Calculated properties

With RPA+ on r2SCAN's orbitals, we obtain for sodium hopping between interstitial positions in Si (silicon) (q=+1) an energy barrier for migration in three dimensions of 1.19 eV.

Calculations on Ga migration by the vacancy mechanism in Ga2O3 (β-phase, charge -3) with RPA+ on HSE06's orbitals (remark: In 90 sites r2SCAN's value is 1.57 eV, so it may not be converged with the cell's size; r2SCAN's value in the smaller cell, where this and the later corrections are taken, differs from the larger cell's by 0.43 eV; not checked against measurements) yield a migration energy for a single jump over the shortest distance (3.04 Å) of 1.16 eV.

With DFT (r2SCAN), we obtain for zinc hopping between interstitial positions in AlN (aluminum nitride) (q=+2) an Em in the (0 0 1) plane of 0.79 eV and an upper bound for the barrier height of long-range 3-D migration of 1.51 eV.

Calculations on vacancy-mediated hafnium diffusion on the boron sublattice in zinc blende boron nitride (F-43m, cubic) (q=-2) with hybrid DFT (HSE06) yield a 3D migration energy barrier Em of 5.21 eV.